Computed values

| Crystal | Symmetry | Case | Functional | Result |
|---|---|---|---|---|
| Ti₂PtAl₃ | P6₃/mmc, hexagonal | (0001)-plane biaxial strain: +2% | MS-B86bl | electronic DOS in a window of about ±0.4 eV centered on the Fermi energy 0.589 states/eV per atom; spin polarization P close to the Fermi level -16.60 %; largest atomic spin magnetic moment 0.928 μB |
| MnRu3Al2 | P4/mmm | on the lattice of MnCo3Al2 | OFR2 | electronic DOS in a window of about ±0.2 eV centered on the Fermi energy 0.537 states/eV per atom; spin polarization P close to the Fermi level 33.14 %; largest atomic spin magnetic moment 2.153 μB |